Simulation summary

O vacancy defect near the interface of an amorphous SiO2 film with a β-Ga2O3(010) substrate, at a depth of 0.4 Å in amorphous SiO2 from interface 1, with 2 Ga and 1 Si nearest neighbors by HSE (remark: one site in one model; a metastable level; not converged with the cell's size; this method missed its lab check; includes rebonding) → vertical level above valence band of β-Ga2O3 (charge +1 to +2) 1.38 eV, E_relax after vertical transition (+1 → +2) 2.37 eV, ΔQ between the relaxed geometries of charge states +2 and +1 6.4 amu^½ Å